DFT results

| Formula | Space group | Case | Theory | Remark | Result |
|---|---|---|---|---|---|
| TiMo3Se2Te6 | P3m1, #156 | on the lattice of ZrMo3Se2Te6 | rev-vdW-DF2 | - | density of states within about 0.4 eV of the Fermi level 0.315 states/eV per atom |
| Cs2MgGeS4 | I-42m, #121 | - | DFT-r2SCAN | - | formation energy -1.2 eV per atom |
| Mo5Ge3 | I4/mcm, #140 | +1.5% shear strain between [100] and [001] | HISS | - | density of states within about 0.4 eV of the Fermi level 0.470 states/eV per atom |
| HfRh5 | Cmmm, #65 | - | DFT-PBEsol | - | density of states within about 0.2 eV of the Fermi level 1.149 states/eV per atom |
| TaPt4Se8Te2 | P3m1, #156 | - | HSE06+D3(BJ) | - | computed band gap 0.0 eV |
| SrCoCu4 | P-6m2, #187 | - | DFT-r2SCAN | - | density of states within about 0.2 eV of the Fermi level 0.566 states/eV per atom; spin polarisation near the Fermi level -38.23 %; largest spin moment on one atom 1.641 μB |
| MgHgZn2S4 | I-42m, #121 | - | DFT-PBEsol | - | computed band gap 1.5 eV |
| HgZn3SSe3 | Cm, #8 | +1.2% biaxial strain in the (001) plane | DFT-HSE06 | - | computed band gap 1.6 eV |
| Zn3STe2 | P1 | - | PET-OMat-S (machine-learned potential) | - | volume 24 Å³ per atom |
| Tl3VO4 | Imm2 | - | r²SCANh | - | computed smallest direct gap 3.393 eV |
| Sc2GeAt2 | R-3m, #166 | - | r²SCAN+D3(BJ) | - | volume 30 Å³ per atom |
| MnFe | P6mm, #183 | - | HISS | doubtful: it includes the strain energy of another functional's geometry | energy relative to the P-3m1 order -2477 meV/atom |